Computed values

rock-salt VN [Fm-3m], at 4 GPa
functional: DFT-HSE06
electronic DOS in a window of about ±0.2 eV centered on the Fermi energy: 0.600 states/eV per atom
mean carrier speed at the Fermi energy: 6.258 10⁵ m/s

Cu5PtNi2 [I4/mmm]
functional: DFT-r2SCAN
electronic DOS in a window of about ±0.2 eV centered on the Fermi energy: 0.702 states/eV per atom
Hill shear modulus: 64.86 GPa
VRH-averaged elastic modulus E: 174.9 GPa
second-order elastic constant C11: 244.9 GPa
second-order elastic constant C12: 158.8 GPa
second-order elastic constant C13: 173.9 GPa